Computed values

Si on Hf's site near the interface of amorphous HfO2 on amorphous In3GaZn2O8, 6.2 Å into the amorphous HfO2 from interface 1, at a site bonded to 6 O by HISS (remark: one site in one model; shallow levels aren't counted) -> stable charge across the gap of amorphous In3GaZn2O8 0.00 e